First-principles data

compound, method, remark, shortest distance to an P atom at the transition state of the lowest-barrier hop [Å], "transition-state height above the clean surface's topmost atom, for the lowest-barrier hop [Å]", Bader charge at the saddle point for the most favorable hop [e], unsigned Hirshfeld spin moment of the adatom in the transition state for the easiest hop [μB]
a single Y adatom on bare InP(110), r2SCAN+rVV10, a lower site may have been missed, 2.60, 0.07, 1.78, 0.05